Simulation summary

LAK on r2SCAN geometries run on amorphous InGaZnO4 of low density (4.75 g/cm³), O atom (neighbours Zn at 1.97 Å (which has 3 O), Zn at 2.06 Å (4 O), In at 2.13 Å (5 O), In at 2.28 Å (5 O); 5.88 Å from the defect) at an O vacancy (charge +1; the missing O was bonded to 2 In, 1 Ga and 1 Zn; nearest metals Ga at 1.9 Å, Zn at 2.4 Å, In at 2.7 Å, In at 2.8 Å and Zn at 3.4 Å) (remark: not checked against measurements; a learned potential made the glass; this form is never the stable one in HSE06) finished: ¹⁷O isotropic hyperfine coupling constant = -57.7 MHz, principal value of A(¹⁷O) with the smallest magnitude = -43.7 MHz, ¹⁷O hyperfine coupling A_yy (intermediate-magnitude principal value) = -44.1 MHz, principal ¹⁷O HFCC (largest in magnitude) = -85.4 MHz